First-principles data

With r2SCAN+rVV10, we obtain for a lone Ni adatom on stepped Rh(111) at the B step (triangular microfacet) (remark: the slab's magnetism may be an artefact) an E_step − E_terrace (adatom at the lower step edge) of -0.749 eV.

Calculations on a single Hf adatom at a close-packed step of Ag(100) with PBEsol (remark: the adatom is metastable, as it's lower once it enters or rearranges the surface) yield an E_step − E_terrace (adatom at the lower step edge) of -0.690 eV.

Calculations on a single aluminum adatom at an A-type step, with its square microfacet, on Os(0001) with RPBE yield an E_step − E_terrace (adatom at the lower step edge) of -1.286 eV.

With r2SCAN+rVV10, we obtain for a lone W adatom on stepped Al(111) at the B step (triangular microfacet) (remark: the adatom is metastable, as it's lower once it enters or rearranges the surface; the adatom is partly embedded, or the surface buckles under it) an E_step − E_terrace (adatom at the lower step edge) of -1.919 eV.